With PBE+D3(BJ), we obtain for WMoSe₃S (P3m1) a lattice constant a of 3.246 Å, a lattice constant c of 12.59 Å, a density of 7.935 g/cm³, a mean distance to the nearest neighbour of 2.490 Å and a mean distance from S to its 3 nearest neighbours of 2.413 Å.
Calculations on the (100) facet of AlBP₂ (C2/m) (t_film = 17.6 Å) with DFT (LDA) yield a density of states within about 0.2 eV of the Fermi level of 0.156 states/eV per atom.
Calculations on Ti₃Ta₂NbC₆ (P2/m) with DFT-r2SCAN yield a density of states within about 0.4 eV of the Fermi level of 0.276 states/eV per atom and an energy of mixing from TiTaC2 and TiNbC2 in the P2/m structure of -1.324 meV/atom.
With r2SCAN+SOC, we obtain for AuAg₄In₃ (P-6m2) a density of states within about 0.4 eV of the Fermi level of 0.300 states/eV per atom.